- Ru₃NiAs₈ (space group P2/m), 99Ru Mössbauer spectrum: r2SCAN meta-GGA mean isomer shift against Ru metal -0.42 mm/s
- InBi2 (space group I4/mmm): r2SCAN+rVV10 field gradient Vzz (In) 1.15 ×10²¹ V/m², field gradient's asymmetry (In) 0.00, quadrupole coupling size (In) 21.6 MHz, highest NQR line (In) 3.59 MHz, field gradient Vzz (Bi) 17.5 ×10²¹ V/m², field gradient's asymmetry (Bi) 0.00
- PbCl₆F₂ (space group P-1): r2SCAN meta-GGA r2SCAN gap without the coupling 0.98 eV
- TcTlCsCl₆ (space group P-31c): r2SCAN+rVV10 shifted to the HSE06 gap refractive index at 589 nm (across c) 2.00, refractive index at 589 nm (along c) 1.89